First-principles data

crystal	space group	system	theory	remark	result
(11-20) ordered Ga₀.₆Al₀.₄As surface	R3m	6.0 Å slab	PBEsol	-	γ_surf 0.78 J/m^2
ordered Al₀.₂₅In₀.₇₅N	P-43m	-	PET-OMat-S+D3(BJ) (machine-learned potential)	-	average volume per atom 14.2 Å³ per atom
hcp In	P63/mmc	Nb substituting for In, 1 in 36	PBE	-	DOS within ~0.4 eV of E_F 0.565 states/eV per atom
Zr4CP4	I4/mmm	(100) surface, 6.9 Å film	PBEsol	-	mean distance to the closest neighbouring atom 2.396 Å; extent of the slab's atomic coordinates along the surface normal 5.045 Å; minimum nearest-neighbour distance 2.088 Å
(100) MnPBr surface	Pca2₁	8.8 Å slab	PBE	not the ground state	net spin moment 1.00 μB per atom
PbSi3C3Sn	Pm	-	PET-OMAD-S (machine-learned potential)	-	average volume per atom 15.6 Å³ per atom
ordered InSe₀.₅S₀.₅	R3m	-	PBE+D3(BJ)	-	lowest optical-branch frequency at the BZ center (negative for an imaginary mode) 42.00 cm^-1
CrFeB4	P-6m2	Ni substituting for Fe, 1 in 4	SevenNet-0 (machine-learned potential)	-	substitution energy 0.67 eV
(110) rock-salt rubidium hydride surface	-	12.6 Å slab	TPSS	doubtful: it includes the strain energy of another functional's geometry	γ_surf 0.24 J/m^2
Nb₂W₃Mo₂	C2/m	-	PBE	doubtful: it includes the strain energy of another functional's geometry	formation enthalpy -0.04 eV/atom
4H-cadmium iodide	-	2D sheet, 1-layer-thick film	LDA	-	ionization potential (IP) 6.41 eV
CSi₃	P3m1	-	vdW-DF2	-	DOS within ~0.4 eV of E_F 0.182 states/eV per atom